Calculated properties

| Crystal | Space group | Case | Theory | Remark | Result |
|---|---|---|---|---|---|
| TiSiO4 | P2 | +3% biaxial strain in the (100) plane, other dimensions held | DFT (PBEsol) | doubtful | directional harmonic mean hole mass ⟨1/mh*⟩⁻¹ 2.140 mₑ |
| ordered Ga0.8Al0.2P | Imm2 | -1.2% biaxial strain in the (001) plane | HSE06@PBE | - | computed energy band gap 2.17 eV |
| Ag2NiSn | Pm | - | PET-OMat-S (machine-learned potential) | - | bulk modulus B 83 GPa |
| PtPdSe4 | P2_1/c | -0.8% uniaxial strain along [001] | DFT (PBEsol) | - | volume 21.7 Å³ per atom |
| ordered Cd0.5Mg0.5O | R-3m | - | HSE06@PBE | - | computed energy band gap 2.92 eV |
| ordered Hf0.5Ti0.5SiC2 | P3m1 | -1.5% biaxial strain in the (0001) plane | PET-OMAD-S (machine-learned potential) | - | volume 12.1 Å³ per atom |
| MgGeO3 | C2/m | - | MACE-MPA-0 (machine-learned potential) | - | lowest zone-centre optic mode frequency (negative when imaginary) 99.54 cm^-1 |
| CdZnPt2F12 | P-1 | -3% biaxial strain in the (001) plane | DFT (PBE) | doubtful | effective mass of electrons 2.39 mₑ |